Compound; Case; Method; Remark; Result
pristine p(2×2)-reconstructed Si(100) with buckled dimers; "F atom (in C4F6, which has no bond to the surface; bonded to C; F-C 1.35 Å; one of 4 alike) of reacted octafluorocyclobutane (split into C4F6 (with no bond to the surface) and 2 × F (on Si)), at a coverage of 0.85/nm²"; HSE06 ΔSCF on r²SCAN+rVV10 geometries; "its lab check passed, but had no case like this; other products may be lower"; binding energy E_b of the fluorine 1s level with respect to the vacuum level of the surface without adsorbates (calibrated to one measured line) 693.13 eV
the reaction CH2C(C)O* → CH2CO* + C* on Pt(111); -; harmonic transition-state theory on RPBE//rev-vdW-DF2; -; "log10 of the forward rate constant in s⁻¹ at 200 °C 4.5; log10 of the forward rate constant in s⁻¹ at 300 °C 6.0; log10 of the forward rate constant in s⁻¹ at 400 °C 7.1; log10(k_rev/s⁻¹) at 300 °C, per site at unit coverages 3.7"
2H-aluminum nitride; Ca(Al) defect, lowest-energy structure taken separately for each charge; DFT-HSE06; not checked against measurements; "relaxation volume ΔV_rel of the 0 charge state 12.2 Å³; rate of change of formation energy with (001) in-plane biaxial tensile strain at charge 0 -273 meV/%; strain derivative of the defect formation energy under uniaxial tension along [100], charge state 0 -97 meV/%"
Mn–Co pair (neutral atoms, isolated); energetically most favorable electronic state identified; scalar-relativistic r²SCAN; -; "energy of the HOMO with the atoms 1.2 Å apart -3.74 eV; energy of the HOMO with the atoms 1.3 Å apart -3.77 eV; energy of the HOMO with the atoms 1.4 Å apart -3.16 eV; energy of the HOMO with the atoms 1.5 Å apart -3.49 eV; energy of the HOMO with the atoms 1.6 Å apart -3.75 eV; energy of the HOMO with the atoms 1.8 Å apart -3.96 eV"